First-principles data

CuSiO3 (R-3, no. 148) | PET-OMat-S (machine-learned potential) | lowest Γ-point phonon frequency excluding acoustic modes (imaginary reported as negative) 131.8 cm-1
Ge4SnSSe4 (R3m), +2.25% uniaxial strain along [1-100], other dimensions held | PET-MAD-S 1.6 (machine-learned potential) | lowest Γ-point phonon frequency excluding acoustic modes (imaginary reported as negative) 33.01 cm-1
Nb3WO8 (Pm-3m, no. 221), ε_[111] = +0.8%, uniaxial | r2SCAN | lowest Γ-point phonon frequency excluding acoustic modes (imaginary reported as negative) -154.1 cm-1
BaPb2O3 (Immm) | r2SCAN | lowest Γ-point phonon frequency excluding acoustic modes (imaginary reported as negative) -237.5 cm-1